Computed values

Rh(acac)3* ⟶ Rh(CH₃C(O)CHC(CH₂)O)(acac)2* + H* over Rh(211) at a precoverage of 5.6 Al nm⁻², 1.78 nm² cell, acac: acetylacetonate by RPBE//rev-vdW-DF2 → transition-state energy relative to the gas-phase reactant 0.76 eV, transition-state energy relative to that on the clean surface, both referenced to the gas phase -0.58 eV
bond-breaking step HCOOH* → HCOO* + H* on oxygen-precovered ruthenium (0001), 9.8 O nm⁻², cell cross-section 1.02 nm^2 by rev-vdW-DF2 (remark: this method missed its lab check on clean surfaces' barriers; any barrier to entering the layer is left out) → transition-state energy relative to the gas-phase reactant -0.21 eV
Mo(CH₂CHCHCH₂)₃(ads) → Mo(CH₂CHCHCH₂)₂(CH₂CHCHCH)(ads) + H(ads) on Mo(110) at a NH precoverage of 9.1 nm⁻², cell cross-section 1.75 nm^2 by optB88-vdW//rev-vdW-DF2 (remark: the same calculation in rev-vdW-DF2 missed its lab check on clean surfaces' barriers; the layer has a lower arrangement that the search missed; the barrier may be too low, as DFT didn't follow the whole path; any barrier to entering the layer is left out) → transition-state energy relative to the gas-phase reactant -0.41 eV
the reaction HCOOH* → COOH* + H* on Ir(111) precovered with 1.9 (MeCp) per nm², 1.61 nm² cell by rev-vdW-DF2 (remark: this method missed its lab check on clean surfaces' barriers; any barrier to entering the layer is left out) → transition-state energy relative to the gas-phase reactant -0.25 eV